When magnesium-doped 4H-SiC (P6_3mc) containing 3.0×10²¹ cm⁻³ of substitutional Mg_Si (6.25% of that sublattice) (neutral dopant in a periodic supercell, quasi-cubic site with 4 C neighbors, undoped r2SCAN lattice parameters, 3m site symmetry, without SOC) is calculated with TASK on r2SCAN geometries (remark: not checked against measurements; another form is close in energy, and other methods may prefer it; the valence band edge is ill-defined), the doping-induced shift of the lowest level of the split valence band edge (minority spin) is -0.157 eV, the spectral weight of the lowest-lying minority-spin level derived from the valence-band edge is 71 %, the ΔE_VBM (doped − undoped, 2nd-lowest sublevel, minority spin) is 1.556 eV and the minority-spin spectral weight carried by the second-lowest level arising from the splitting of the valence band maximum (VBM) is 22 %.
When the β polymorph of Ga2O3 (C2/m) with 6.3×10²⁰ sulfur atoms per cm³ in place of 1.11% of its oxygen atoms (supercell with periodic neutral dopants, site neighbouring 3 Ga with 1 at tetrahedral sites, lattice constants from r2SCAN for the undoped host, no spin-orbit) is calculated with r2SCAN (remark: not checked against measurements), the dopant-induced energy shift of the lowest-lying state split from the valence-band edge is -0.031 eV, the SW of the lowest VBM sublevel is 73 %, the ΔE on doping of the 2nd-lowest split VBM level is 0.405 eV and the VBM spectral weight (second split component from the bottom) is 14 %.
We ran LAK on r2SCAN geometries on Zn2SnO4 (P4122) doped with Si on 3.12% of the Zn sites (7.7×10²⁰ cm⁻³) (charge-neutral periodic doping, site bonded to 4 oxygen atoms, cell fixed to the undoped r2SCAN lattice, dopant site symmetry 2, no spin-orbit interaction) (remark: not checked against measurements; another form is close in energy, and other methods may prefer it) and found that its dopant-induced energy shift of the lowest-lying state split from the valence-band edge is -0.087 eV, its SW of the lowest VBM sublevel is 39 %, its ΔE on doping of the 2nd-lowest split VBM level is 0.033 eV and its VBM spectral weight (second split component from the bottom) is 51 %.
When 2H-CdS (P6₃mc) with Br substituting for 1.39% of the S, 2.8×10²⁰ cm⁻³ (non-SOC calculation, ordered array of charge-neutral dopants, undoped r2SCAN+rVV10 cell parameters) is calculated with TASK on r2SCAN geometries (remark: not checked against measurements), the dopant-induced energy shift of the lowest-lying state split from the valence-band edge is -0.254 eV, the SW of the lowest VBM sublevel is 8 %, the ΔE on doping of the 2nd-lowest split VBM level is 0.005 eV and the VBM spectral weight (second split component from the bottom) is 90 %.